Calculated properties

Mo4 W1 (C2/m, No. 12) by HSE03 → density of states within about 0.2 eV of the Fermi energy 0.457 states/eV per atom
Nb1 Ta4 W5 (P4/mmm, No. 123) by DFT (PBEsol) → C33 386.6 GPa, C44 73.84 GPa, ν_H 0.360, aggregate compressional wave velocity V_P 4.596 km/s, aggregate shear-wave velocity V_S 2.151 km/s, Debye temperature from elastic wave velocities 283.3 K